Computed values

- low-density a-InGaZnO4 (ρ = 5.24 g/cm³), O atom (bonded to 2 In, 1 Ga and 1 Zn; 3.85 Å from the defect) at an O vacancy (charge +2; the missing O was bonded to 1 In, 1 Ga and 1 Zn; nearest metals In at 2.5 Å, Zn at 2.7 Å, Ga at 2.8 Å, Zn at 3.0 Å and In at 3.1 Å): DFT-r2SCAN (remark: not checked against measurements; a learned potential made the glass; without the cell's charged background, about 0.2 eV higher per unit of positive charge; with the core hole its sign may differ) initial-state contribution to the O 1s binding energy shift from the average over O atoms in the defect-free film 0.37 eV, ΔEB(O 1s, initial state) with respect to the same site in the defect-free cell 0.04 eV